First-principles data

PBEsol predicts that ScLa₂Ge₂ (space group Immm) has a ΔE_f of -0.8 eV atom⁻¹. r2SCAN gives Ir₂B (space group Pnnm) (remark: without LO-TO splitting) a maximum zone-center phonon frequency (no LO-TO splitting) of 612 1/cm.